Computed values

| crystal | system | method | remark | surface energy (mean of both faces, relative to the crystal and free HF and H2O at 0 K) [J/m²] | energy relative to the bulk monoclinic (P21/c) phase and free HF and H2O at 0 K [meV per cation] | energy change from the bare film (per O replaced by 2 F, taking up HF and giving off H2O, negative if favorable) [eV] | magnitude of the difference between its faces' vacuum levels [eV] | change in ionisation energy from the bare film (from the bulk band edge, mean of both faces) [eV] |
|---|---|---|---|---|---|---|---|---|
| vacuum-separated HfO2 (-101) slab containing 8 cation layers and constructed from the monoclinic structure (space group P21/c) | O → 2 F substitution, 2 per 35 Å² on each side | r2SCAN+rVV10 | not checked against measurements | -0.3 | -90.7 | -2.366 | 0.00 | 2.23 |